[rev-vdW-DF2] (101) surface of α-cristobalite SiO2 with 4.9 Q³ silanols/nm², band of the symmetric C-H stretch of CH3 bonded to C (3 modes per cell) at the reacting site after the step O-HfCl3* + tBuOH → O-HfCl2(OtBu)* + HCl (earlier: HfCl4 binds at O-H and loses Cl as HCl), in-plane cell area of 1.6 nm² (remark: such values missed their lab check in r2SCAN+rVV10; the product may have lower forms): intensity-weighted ⟨ν̃_harm⟩ = 2936 1/cm